Computed values

[LDA (VWN)] fcc Ni: density of states at the Fermi level = 1.694 states/eV per atom, mean Fermi velocity ⟨vF⟩ = 2.895 10⁵ m/s, spin polarization near EF = -80.78 %, maximum local spin moment = 0.659 μB [expt.: ordered moment 0.6 μB (fcc, for Ni, 0 K, neutron diffraction)]